DFT results

Crystal	Space group	Case	Functional	Remark	Result
interstitial hydrogen in amorphous indium gallium zinc oxide (In:Ga:Zn = 3:1:1)	-	sample #1 (168 atoms), Fermi level at the CBM, relative to ½H₂	DD-PBE0	a learned potential made the glass; the activation energy is too high, to judge by measurements	ΔEf(min) + ΔEm(long-range) for charge state +1 0.35 eV
H interstitial in amorphous In-Zn-O (In:Zn = 5:1)	-	q = -1, hydroxyl site: O coordinated by In (2.28 Å), In (2.29 Å), In (2.45 Å), next O 1.64 Å away from H	DFT (r2SCAN)	a learned potential made the glass; this method's wavenumbers just missed their lab check	ν_O-H (harmonic) 3092 1/cm; r(O–H) 0.996 angstrom; Bader charge on H 0.61 e
gas-phase bond cleavage in AsOCl₃⁻ yielding AsCl₃ + O⁻	-	-	ωB97M-V//ωB97X-D3(BJ)	not checked against measurements	0 K dissociation energy 4.22 eV
H₂ on CO/Ru(0001) at a precoverage of 9.8 CO/nm²	-	slab area 1.02 × 10⁻¹⁴ cm² per cell	r2SCAN+rVV10//rev-vdW-DF2	the same calculation in rev-vdW-DF2 missed its lab check on clean surfaces; it may split as it lands	change in adsorption energy relative to the clean surface (positive = weaker binding) 0.20 eV
H-covered Si(001)-2×1	-	reaction Si3H8(g) + H* → SiH3* + Si2H6(g) (exchange with a surface group; the molecule's Si atom gives one of its own H atoms to the leaving group, and takes the surface's) at a surface Ge atom next to Si, 2.36 nm² cell	ωB97M-V//r2SCAN+rVV10 with a CCSD(T) cluster correction	not checked against measurements	forward reaction barrier from the adsorbed state 1.93 eV; saddle-point energy relative to the separated reactants 1.35 eV; Ea,rev (from adsorbed products) 2.23 eV; max(Ej − Ei) over all states i and later states j of the reaction path, including the desorbed state 1.93 eV
amorphous SiO2 with 4.1 OH per nm²	-	reaction O-[C4H12NSi]* + AlMe2(OiPr) → O-AlMe(OiPr)* + [C4H12NSi]Me (AlMe2(OiPr) = isopropoxodimethylaluminium) at a full inhibitor layer of bis(dimethylamino)dimethylsilane (bound by SiMe2(NMe2)2 + H* → SiC4H12N* + C2H7N; 2.1 per nm²), 1.45 nm² cell, gas at 10 Pa	transition-state theory on HSE06-D3(BJ)//r2SCAN+rVV10	not checked against measurements; one patch of a glass that a learned potential made; the slab has a lower form; with estimated vibrations	log k (base 10, k in s⁻¹) for the surface reaction from the adsorbed state at 250 °C -7.2
amorphous HfO2 with 6.7 OH per nm²	-	reaction BCl3 → BCl2* + Cl*, 1.19 nm² cell	HSE06-D3(BJ)//r2SCAN+rVV10	r2SCAN+rVV10 missed its lab check on barriers; one patch of a glass that a learned potential made; other bonds change too	ETS − E(separated reactants) -2.23 eV
uncovered W(110) surface	-	reaction ZnEt2 → ZnEt* + Et* (dissociative adsorption), slab model with a 1.13 nm² lateral cell	r2SCAN+rVV10	this method missed its lab check on barriers; no saddle was found; the barrier from the intact adsorbed state is unknown	barrier height with respect to the start of the path 0.00 eV
clean NiSi(010) (Pnma setting, b the shortest axis)	-	C atom (in CH3Ga; bonded to 3 H and Ga) of reacted GaMe3 (split into CH3Ga (on Ni and Si) and 2 × CH3 (on Si)), adsorption density 0.89 nm⁻²	RPBE ΔSCF on r2SCAN+rVV10 geometries	not checked against measurements; the thin slab distorts; the surface is metastable, as it has a lower form; other products may be lower	ΔBE(C 1s) vs. C bonded to 3 H and Ga in GaMe3(g) (adsorbate-free surface work function added) -1.42 eV
aqueous [Ce(SO4)2(OH)(H2O)5]²⁻	-	dodecahedral, doublet, ligand bound by 2 sulfuryl O; ligand, in any protonation state: sulfate	B3LYP-D4/C-PCM with no outer waters	-	shortest bond length from Ce to the ligand's sulfuryl O 2.516 Å; longest bond length from Ce to the ligand's sulfuryl O 2.535 Å; Ce–O(hydroxide) bond distance 2.275 angstrom; min. Ce–water bond length 2.592 angstrom; largest Ce–Ow bond distance 2.702 angstrom
a-Si₃N₄ surface bearing 4.3 NH₂ groups and 4.3 NH groups per nm²	-	inhibitor layer of chlorotrimethylsilane (bound by SiMe3Cl + H* → SiC3H9* + HCl), 1.16 nm² of surface per supercell	rev-vdW-DF2//r2SCAN+rVV10	r2SCAN+rVV10 missed its lab check on layers' densities and losses; one patch of a glass that a learned potential made; the slab has a lower form; this layer may not form	reaction energy per newly adsorbed molecule as the surface density rises from 0 to 0.9 molecules/nm² 0.14 eV; reaction energy per newly adsorbed molecule as the surface density rises from 0.9 to 1.7 molecules/nm² 0.18 eV
zirconium nitride ZrN	Fm3̄m, No. 225	Zn on the Zr site (ZnZr)	RPBE on r2SCAN geometries	not checked against measurements	solution energy of Zn relative to bulk Zn and bulk Zr 3.64 eV
S + Ge system (two neutral atoms in free space)	-	energies in the center-of-mass system, classical scattering by the repulsive branch of the lowest state identified	scalar-relativistic ωB97M-V	not checked against measurements	momentum-transport cross section for collisions at 100 eV 3.36 Å²; momentum-transport cross section for collisions at 300 eV 1.95 Å²; momentum-transport cross section for collisions at 1000 eV 1.01 Å²; momentum-transport cross section for collisions at 3000 eV 0.476 Å²
tetragonal (P42/nmc) Hf0.5Zr0.5O2	-	clamped to the polar phase's (101) plane at -1% biaxial strain, in its own lowest orientation, one quasi-random Hf16Zr16O64 cell	DFT (PBEsol)	not checked against measurements	direction-averaged optical permittivity 5.38
diamond cubic Si	Fd3̄m, No. 227	substitutional Ba dopant (BaSi)	DFT (r2SCAN)	may be far off, from a poor partition	barium Bader net charge at a total defect charge of +1 1.13 e; barium Bader net charge at a total defect charge of 0 1.09 e; barium Bader net charge at a total defect charge of -1 1.11 e
Ir(111)-(2×2) with 0.25 ML of O in fcc sites	-	O atom (bonded to H and C, and to Ir of the surface) of intact adsorbed hexafluoroacetylacetone (enol), adsorption density 0.98 nm⁻²	r2SCAN+rVV10	a bond of the surface opens	d_O-H 0.97 angstrom; d_O-C 1.49 angstrom; O–Ir bond length to the surface 2.17 angstrom; vertical offset Δz from the highest non-H atom of the pre-adsorption surface 0.9 angstrom
Cu + Sb system (two neutral atoms in free space)	-	lowest-lying state found, unrestricted orbitals	scalar-relativistic r2SCAN	-	expectation value of S² at a separation of 0.7 Å 0.00; expectation value of S² at a separation of 0.8 Å 0.00; expectation value of S² at a separation of 0.9 Å 0.00; expectation value of S² at a separation of 1 Å 0.00; expectation value of S² at a separation of 1.1 Å 2.01; expectation value of S² at a separation of 1.2 Å 2.01
amorphous In-Ga-Zn-O (In:Ga:Zn = 2:3:1)	-	O atom (bonded to 1 In and 2 Ga; to 1 In and 3 Ga without the defect; 2.50 Å from the defect) at interstitial H (charge -1; as H on metal; nearest metals Ga at 1.5 Å, Ga at 1.9 Å, Ga at 3.1 Å, Ga at 3.6 Å and In at 3.8 Å)	DFT (r2SCAN)	such values missed their lab check; a learned potential made the glass; usually not the lowest form at this charge; includes a lasting rearrangement of the glass	¹⁷O quadrupole coupling C_Q (eQV_zz/h) 2.62 MHz; EFG asymmetry parameter η 0.28
(100) surface of LiF	-	reaction Li(OCH3)* → Li vacancy + Li(OCH3)(g) at a top Li atom (originally bonded to 5 F), periodic surface cell, 1.18 nm² in area	HSE06-D3(BJ)//r2SCAN+rVV10	not checked against measurements	E_des(etch product) 4.04 eV
Mo(C₂H₅)I₃* dissociation to Mo(C₂H₄)I₃* + H* at the (110) surface of molybdenum	-	-	RPBE//rev-vdW-DF2	-	activation energy from the adsorbed reactant 1.00 eV
amorphous In-Ga-Zn-O (In:Ga:Zn = 10:1:1)	-	O atom (bonded to 4 In at 2.08 to 2.29 Å), quenched structure 1, no defects	HSE06 on r2SCAN geometries	such values missed their lab check; a learned potential made the glass	¹⁷O quadrupole coupling C_Q (eQV_zz/h) -2.27 MHz
N vacancy near the Si₃N₄/GaN interface, polar faces of GaN	-	depth 3.7 Å in a-Si₃N₄ from interface 1 with the Ga face (0001) of GaN, site with 3 Si neighbours, EF = EV(GaN), referenced to isolated N₂ molecules	hybrid DFT (HSE06)	one site in one model; the defect moves or rebonds away from this site; includes a wider rearrangement of the stack; not converged with the cell's size; not checked against measurements	E_form(q = 0) 0.90 eV
B/P co-doped amorphous silica (3 B and 2 P per 14 Si, Si₂₈B₆P₄O₇₅ supercell)	-	reaction B-O + NH3 → B-NH2 + H-O of one molecule with one B-O bond, B–O scission at a site chosen as representative, 1.35 Å bond, target B bound to 3 O, leaving-group O shared by 1 B and 1 Si with a bridging angle of 149°	r2SCAN on r2SCAN+rVV10 geometries	barely checked against measurements; the glass is a bond-switching model; other bonds change too; probably about 0.2 eV too low, to judge by coupled cluster on molecules; includes the molecule's move from another atom, where it may react more easily	activation energy Ea from the lowest-energy pre-reaction state at the bond 1.76 eV
generalized stacking fault at half of the 1/6[112̄] displacement on (111) in a random fcc Ir₀.₆₆₇Ru₀.₃₃₃ alloy	-	neglecting segregation	DFT (r2SCAN)	not checked against measurements	generalized stacking fault energy 738 mJ/m²